Computed values

At the rev-vdW-DF2 level, the band of the N-H stretch of weakly hydrogen-bonded NH bonded to two Si (3 modes per cell) at the reacting site before the step N-H* + Hf(OMe)4 → N-Hf(OMe)3* + MeOH on β-Si3N4(0001) with 6.0 NH2 and 6.0 NH per nm² (1.5 nm² cell) shows an average length of the stretching bonds of 1.032 Å. At the PBEsol level, the band of the symmetric Si-H stretch of SiH3 bonded to Si (2 modes per cell) at the reacting site after the step Si2H6(g) → SiH3* + SiH3* (at the two atoms of one dimer (bare Si and bare Si)) on otherwise H-terminated Si(001)-2×1 (lateral cell size 2.4 nm²) (remark: the product may have lower forms) shows an average length of the stretching bonds of 1.500 Å. According to rev-vdW-DF2, the band of the Si-O stretch of OH bonded to Hf and Si (one mode per cell) at the reacting site before the step O-H* + O-HfCl3* → (O)2HfCl2* + HCl (earlier: HfCl4 binds at O-H and loses Cl as HCl) on amorphous SiO2 with 4.1 OH/nm² (lateral cell size 1.5 nm²) (remark: one small patch, and a learned potential made the glass) has an average length of the stretching bonds of 1.687 Å.